{"formula": "Cs₃BAs₂", "sg": "Immm", "xc": "r2SCAN, of the electrons alone, at long wavelengths", "linear birefringence": 0.444, "optical refractive index": 2.117}